Calculated properties

Formula & Functional & Length of the reacting Al–N bond in the first reactant [angstrom] & BO_Mayer(Al–N) of the reacting bond in reactant 1 & Hirshfeld partial charge on the Al atom of the first reactant [e] & Length of the reacting Si–Si bond in the second reactant [angstrom] & MBO of the reacting Si–Si bond in reactant 2 & Hirshfeld charge of the reacting Si atom in the second reactant [e] \\
\hline
gas-phase reaction of Al(N(CH3)2)3 with Si2H6 to form Al(N(CH3)2)2(SiH3) and SiH3N(CH3)2 & ωB97X-D3(BJ) & 1.78 & 1.11 & 0.58 & 2.33 & 0.95 & 0.2 \\